DFT results

Calculations on the reaction Rh(EtCp)(chd)* → Rh(EtCp)* + chd* on Rh(211) precovered with 7.9 NH per nm² (1.78 nm² cell, chd: 1,3-cyclohexadiene) with harmonic transition-state theory on r²SCAN+rVV10//rev-vdW-DF2 (remark: the same calculation in rev-vdW-DF2 missed its lab check on clean surfaces' barriers; any barrier to entering the layer is left out; the slab's lower magnetic state isn't used; may be too fast, as any rise to the separated fragments isn't counted) yield a base-10 logarithm of the reaction probability per incident gas molecule at 300 °C, if not blocked by the layer of -0.3.